Task: estimate the harmonic transition-state theory on r²SCAN+rVV10//rev-vdW-DF2 result for the reaction SiCl2I2* → SiCl2I* + I* on Si/Ti-terminated C54-TiSi2(131) (axes a < b < c) (remark: the same calculation in rev-vdW-DF2 missed its lab check on barriers; it probably has a faster way to split).
Answer: log10(k_rev/s⁻¹) at 300 °C, per site at unit coverages 0.1 and log10 γ at 300 °C, γ = reaction probability per gas-surface collision 0.0

Task: estimate the harmonic transition-state theory on r²SCAN+rVV10//rev-vdW-DF2 result for HCl* → Cl* + H* on Cl-precovered Mo(110) (5.3 Cl atoms/nm²) (surface cell area 1.12 nm²) (remark: the same calculation in rev-vdW-DF2 missed its lab check on clean surfaces' barriers; the layer rearranges into a higher form than its reference, and a lower one may exist; the saddle is mainly another motion than the bond's breaking).
Answer: log10(k_rev/s⁻¹) at 300 °C, per site at unit coverages -5.3

Q: What does harmonic transition-state theory on r²SCAN+rVV10//rev-vdW-DF2 give for the reaction RhO(EtCp)* → Rh(EtCp)* + O* on Rh(211) (remark: the same calculation in rev-vdW-DF2 missed its lab check on barriers; the barrier may be far too high, as the path may not begin at the reactant's lowest pose; the slab's lower magnetic state isn't used)?
A: The log10(k_rev/s⁻¹) at 300 °C, per site at unit coverages is 7.9.

Task: estimate the harmonic transition-state theory on r²SCAN+rVV10//rev-vdW-DF2 result for Al/Sc-terminated Al₃Sc(111): Al(Me-amd)I2* -> AlI₂* + Me-amd* (Me-amd: N,N'-dimethylacetamidinate) (remark: the same calculation in rev-vdW-DF2 missed its lab check on barriers; DFT didn't follow the whole path).
Answer: log10(k_rev/s⁻¹) at 300 °C, per site at unit coverages 6.1 and log10 γ at 300 °C, γ = reaction probability per gas-surface collision 0.0

Task: estimate the harmonic transition-state theory on rev-vdW-DF2 result for the reaction MoO2(NH)Br* → MoO2NBr* + H* on Mo/N-terminated β-Mo2N(001) (remark: this method missed its lab check on barriers).
Answer: log10(k_rev/s⁻¹) at 300 °C, per site at unit coverages 1.5

Task: estimate the harmonic transition-state theory on r²SCAN+rVV10//rev-vdW-DF2 result for *AlFI₂ → *AlI₂ + *F on the Al/Rh-terminated RhAl(110) facet (remark: the same calculation in rev-vdW-DF2 missed its lab check on barriers; a pose with a barely broken bond is lower; only an estimate, as no saddle converged).
Answer: log10(k_rev/s⁻¹) at 300 °C, per site at unit coverages 11.6

Q: What does harmonic transition-state theory on RPBE//rev-vdW-DF2 give for *SiClI₂ → *SiI₂ + *Cl on the Ni/Si-terminated NiSi(111) facet (remark: the surface itself rearranges; a bond is so stretched that an adsorbate may be little more than its pieces)?
A: The log10(k_rev/s⁻¹) at 300 °C, per site at unit coverages is 4.4.

Q: What does harmonic transition-state theory on rev-vdW-DF2 give for *CCN → *C2 + *N on the Al/Co-terminated CoAl(110) facet (remark: this method missed its lab check on barriers; the program warned about an electronic state)?
A: The log10(k_rev/s⁻¹) at 300 °C, per site at unit coverages is -2.3.

Q: What does harmonic transition-state theory on rev-vdW-DF2 give for Al(C₂H₅)₂Br* dissociation to Al(C₂H₅)Br* + C₂H₅* on Al₃Ti(110)-Al (remark: this method missed its lab check on barriers; no saddle, as the path falls straight to the products; a reactant or product has no intact minimum)?
A: The log10(k_rev/s⁻¹) at 300 °C, per site at unit coverages is 10.7.

Task: estimate the harmonic transition-state theory on optB88-vdW//rev-vdW-DF2 result for the reaction IrCl3* → IrCl2* + Cl* on Ir(111) (remark: the same calculation in rev-vdW-DF2 missed its lab check on barriers; a bond is so stretched that an adsorbate may be little more than its pieces; it probably has a faster way to split).
Answer: log10(k_rev/s⁻¹) at 300 °C, per site at unit coverages 6.6

Q: What does harmonic transition-state theory on RPBE//rev-vdW-DF2 give for the CH₃CH₂CH* → CH₃CH₂C* + H* step on the Si-terminated PtSi(011) slab (axes b < a < c) (remark: the surface itself rearranges)?
A: The log10(k_rev/s⁻¹) at 300 °C, per site at unit coverages is 2.8.

Q: What does harmonic transition-state theory on optB88-vdW//rev-vdW-DF2 give for the reaction SiClN(C(CH3)(NCH3))(CH3)* → Me-amd* + SiCl* on Sc/Si-terminated ScSi(010) (axes c < a < b) (Me-amd: N,N'-dimethylacetamidinate) (remark: the same calculation in rev-vdW-DF2 missed its lab check on barriers; the program warned about an electronic state; a bond is so stretched that an adsorbate may be little more than its pieces; the barrier may be far too high, as the path may not begin at the reactant's lowest pose; no saddle was found on the path; further bonds break past the saddle)?
A: The log10(k_rev/s⁻¹) at 300 °C, per site at unit coverages is -3.6.

Q: What does harmonic transition-state theory on r²SCAN+rVV10//rev-vdW-DF2 give for SiH₃SiH₂SiH₂* dissociation into SiH₂SiH₂* and SiH₃* on the Co/Si-terminated CoSi(100) surface (remark: the same calculation in rev-vdW-DF2 missed its lab check on barriers; the slab's lower magnetic state isn't used)?
A: The log10(k_rev/s⁻¹) at 300 °C, per site at unit coverages is 8.8.

Task: estimate the harmonic transition-state theory on r²SCAN+rVV10//rev-vdW-DF2 result for the reaction Al(CH3)2Br* → Al(CH3)2* + Br* on Al-terminated γ-TiAl(110) (remark: the same calculation in rev-vdW-DF2 missed its lab check on barriers; a lower minimum than the products' lies just after the saddle; the slab's lower magnetic state isn't used).
Answer: log10(k_rev/s⁻¹) at 300 °C, per site at unit coverages 13.1

Task: estimate the harmonic transition-state theory on r²SCAN+rVV10//rev-vdW-DF2 result for the reaction Cu(hfac)(cod)* → Cu(cod)* + hfac* on Cu(111) (cod: 1,5-cyclooctadiene, hfac: hexafluoroacetylacetonate) (remark: the same calculation in rev-vdW-DF2 missed its lab check on barriers; a lower minimum than the products' lies just after the saddle; no saddle was found on the path).
Answer: log10(k_rev/s⁻¹) at 300 °C, per site at unit coverages 9.4

Q: What does harmonic transition-state theory on rev-vdW-DF2 give for the conversion of adsorbed AlCl₂ and adsorbed CuI into adsorbed AlCl₂I and adsorbed Cu on Al-terminated θ-CuAl₂(001) (remark: this method missed its lab check on barriers; the surface itself rearranges; the saddle is only one stage's, and another may be higher; DFT didn't follow the whole path)?
A: The log10(k_rev/s⁻¹) at 300 °C, per site at unit coverages is 9.2.

Task: estimate the harmonic transition-state theory on r²SCAN+rVV10//rev-vdW-DF2 result for the decomposition of adsorbed SiI₃N(C(CH₃)(NCH₃))(CH₃) to adsorbed N,N'-dimethylacetamidinate and adsorbed SiI₃ over Si-terminated NiSi₂(111) (Me-amd: N,N'-dimethylacetamidinate) (remark: the same calculation in rev-vdW-DF2 missed its lab check on barriers; only an estimate, as no saddle converged).
Answer: log10(k_rev/s⁻¹) at 300 °C, per site at unit coverages -1.7 and log10 γ at 300 °C, γ = reaction probability per gas-surface collision -1.4

Q: What does harmonic transition-state theory on optB88-vdW//rev-vdW-DF2 give for SiBr_ads + H_ads -> HBr_ads + Si_ads on t-MoSi₂(112) (Si-terminated) (remark: the same calculation in rev-vdW-DF2 missed its lab check on barriers)?
A: The log10(k_rev/s⁻¹) at 300 °C, per site at unit coverages is 11.4.

Task: estimate the harmonic transition-state theory on r²SCAN+rVV10//rev-vdW-DF2 result for the elementary step SiIOH* + * → SiOH* + I* on tetragonal WSi₂(112) with Si termination (remark: the same calculation in rev-vdW-DF2 missed its lab check on barriers; a lower minimum than the products' lies just after the saddle).
Answer: log10(k_rev/s⁻¹) at 300 °C, per site at unit coverages 8.5

Q: What does harmonic transition-state theory on RPBE//rev-vdW-DF2 give for the reaction Ti(N(CH3)2)2* → Ti(N(CH3)2)* + N(CH3)2* on Si/Ti-terminated Ti5Si3(0001) (remark: the program warned about an electronic state; its magnetic state may differ from rev-vdW-DF2's)?
A: The log10(k_rev/s⁻¹) at 300 °C, per site at unit coverages is 10.1.

Q: What does harmonic transition-state theory on RPBE//rev-vdW-DF2 give for the reaction SiH2F2* → SiHF2* + H* on Si-terminated IrSi(011) (axes b < a < c) (remark: the path may rise further; only an estimate, as no saddle converged; further bonds break past the saddle)?
A: The log10(k_rev/s⁻¹) at 300 °C, per site at unit coverages is -1.0 and the log10 γ at 300 °C, γ = reaction probability per gas-surface collision is -7.1.

Task: estimate the harmonic transition-state theory on optB88-vdW//rev-vdW-DF2 result for the reaction Ru(EtCp)(dmpd)* → Ru(CH3C(CH)CHC(CH2)CH3)(EtCp)* + H* on Ru(0001) (dmpd: 2,4-dimethylpentadienyl) (remark: the same calculation in rev-vdW-DF2 missed its lab check on barriers).
Answer: log10(k_rev/s⁻¹) at 300 °C, per site at unit coverages -15.1 and log10 γ at 300 °C, γ = reaction probability per gas-surface collision 0.0

Q: What does harmonic transition-state theory on optB88-vdW//rev-vdW-DF2 give for the formation of Ta(CH₃)(NH)Cl₂* and CH₄* from Ta(CH₃)₂(NH)Cl₂* and H* on the nitrogen-terminated (101̄1) facet of ε-TaN (remark: the same calculation in rev-vdW-DF2 missed its lab check on barriers; a lower path, on which other bonds change too, may exist; a reactant or product has no intact minimum)?
A: The log10(k_rev/s⁻¹) at 300 °C, per site at unit coverages is -9.7.

Task: estimate the harmonic transition-state theory on RPBE//rev-vdW-DF2 result for dissociation of adsorbed SiH₃I into SiH₃* and I* on Si-terminated TaSi₂(101̄2) (remark: the surface itself rearranges; it probably has a faster way to split; the saddle is mainly another motion than the bond's breaking).
Answer: log10(k_rev/s⁻¹) at 300 °C, per site at unit coverages 2.5